Computed values

monoclinic HfO<sub>2</sub>, B interstitial, net spin moment: 0 μB for charge +3, 1 μB for charge +2, metastable defect configuration for charge +3; r2SCAN (remark: one charge is never the lowest (negative U); the carrier changes its orbital on the way; the host also self-traps holes; such barriers missed their lab check, and real ones can be far lower); hole capture barrier E<sub>b</sub> (classical, CCD, initial charge state q = +2): 0.31 eV